crystal & symmetry & case & functional & result \\
\hline
Mn3Zn11 & Immm & -3% biaxial strain in the (001) plane & PBEsol & distance from zinc to the furthest atom in its first coordination sphere 2.814 Å; lattice strain Δd/d$_0$ of the (001) planes 1.851 % \\
YbPt$_5$ & #8 & +2% biaxial (001) strain at constant perpendicular cell length & PBEsol & mean nearest-neighbor separation 2.737 Å; d$_{min}$(Pt–first shell) 2.623 Å; distance from platinum to the furthest atom in its first coordination sphere 3.280 Å \\
CdBr2 & - & sheet, +2% uniaxial strain in its plane, at right angles to a shortest lattice vector, other dimensions held & PBEsol & ionization potential 7.20 eV \\
1T''-VTe2 & C2/m & +2% biaxial strain in the (010) plane & BEEF-vdW & D(E) averaged from about 0.2 eV below to about 0.2 eV above E$_F$ 0.658 states/eV per atom; E$_{strained}$ − E$_{unstrained}$ 4.024 meV/atom; average in-plane stress (tensile positive) 1.224 GPa \\
Ba$_2$Pt$_4$CuGe$_3$ & #115 & - & LDA & calculated band gap 0.00 eV \\
Ni$_5$PbAs & #123 & - & PBEsol & lowest ω$_{opt}$(Γ) (< 0 if imaginary) 93.27 cm^-1 \\
LaSi$_3$ & #221 & - & r2SCAN & C$_{33}$ 126.0 GPa; C$_{44}$ 56.33 GPa; max. Γ phonon freq. (computed cell) 256.3 cm^-1; ν (Hill average) 0.231; v$_L$ (polycrystal) 5.530 km/s; polycrystalline transverse sound velocity 3.272 km/s \\
WMo & Cmm2 & +3% biaxial strain in the (001) plane, other dimensions held & PET-OMat-S (machine-learned potential) & E$_{strained}$ − E$_{unstrained}$ 51.54 meV/atom; average in-plane stress (tensile positive) 16.04 GPa \\